With r2SCAN, we obtain for an O vacancy near the interface of SiO₂ on strain-relaxed Si₀.₅Ge₀.₅(001) (0.0 Å into the amorphous SiO2 from interface 1, at a site bonded to 2 Si) (remark: one site in one model; one charge is only metastable; the same calculation in HSE06 missed its lab check) a 0/-1 trap level above the Si₀.₅Ge₀.₅ valence band edge of 3.10 eV, a 0/-2 trap level above the Si₀.₅Ge₀.₅ valence band edge of 2.01 eV and a -1/-2 trap level above the Si₀.₅Ge₀.₅ valence band edge of 0.92 eV.

Calculations on a Si vacancy near the interface of pseudomorphic Si0.5Ge0.5 on Si(001) (2.0 Å into the Si from interface 1, at a site bonded to 4 Si) with HSE06 (remark: one site in one model; one charge is only metastable; a nearby site is lower; a lower state of another sort isn't counted; this method missed its lab check) yield a +2/+1 trap level above the Si₀.₅Ge₀.₅ valence band edge of -0.41 eV, an E_C − E_t (+2/+1, Si₀.₅Ge₀.₅) of 1.14 eV, an E_CBM(Si) − ε(+2/+1) of 1.02 eV, a +2/0 trap level above the Si₀.₅Ge₀.₅ valence band edge of -0.42 eV and an E_C − E_t (+2/0, Si₀.₅Ge₀.₅) of 1.15 eV.